Calculated properties

We ran PBEsol ΔSCF on r2SCAN+rVV10 geometries on a surface Cu atom (bonded to H and 9 Cu; level with the adsorbate-free surface's top heavy atom; one of 4 alike) beside the adsorbed product of the step H2 → H* + H* (H2 dissociates at a bond to H) on bare (111)-oriented copper surface (surface concentration Γ = 1.14 nm⁻²) (remark: the product may have lower forms) and found that its core-level Cu 2p3/2 binding energy (from the Fermi level, calibrated to one measured line) is 932.72 eV and its core-level Cu 2p3/2 binding-energy shift (relative to the substrate's own line) is -0.09 eV.